Calculated properties

formula & system & functional & remark & result \\
\hline
freestanding (011)-oriented HfO2 thin film 8 cation layers thick, cut from the ferroelectric orthorhombic Pca2_1 phase & polar axis along c, N substituted for O on the positive face and F for O on the negative face, 1 of each per 37 Å² cell & r2SCAN+rVV10 & not checked against measurements & effective coordination number (ECoN) of cation layer 7 from the positive polar face 6.8; effective coordination number (ECoN) of cation layer 8 from the positive polar face 5.3 \\
free-standing (110) film of 16 cation layers cut from zinc blende (F-43m) GaN & bare slab, Miller indices for a 4.5 × 4.5 × 4.5 Å cell & r2SCAN+rVV10 & not checked against measurements & cation layer 7 effective coordination number (layers numbered from the surface, mean of top and bottom) 4.0; cation layer 8 effective coordination number (layers numbered from the surface, mean of top and bottom) 4.0 \\
freestanding (011)-oriented ZrO2 thin film 8 cation layers thick, cut from the ferroelectric orthorhombic Pca2_1 phase & peroxide-type oxygen adsorption on both sides, 3 O per side per 38 Å² cell, polar c-axis & r2SCAN+rVV10 & not checked against measurements & effective coordination number (ECoN) of cation layer 7 from the positive polar face 6.7; effective coordination number (ECoN) of cation layer 8 from the positive polar face 7.2 \\
isolated slab with 8 metal-atom layers built from bulk P21/c Hf0.5Zr0.5O2 in the (011) orientation & cations ordered in alternating Hf and Zr planes, 2 H2O per surface, in-plane cell area 38 Å² & r2SCAN+rVV10 & not checked against measurements; sensitive to the arrangement of H & effective coordination number in cation layer 7, counted from the surface with the higher vacuum level 6.7; effective coordination number in cation layer 8, counted from the surface with the higher vacuum level 6.1 \\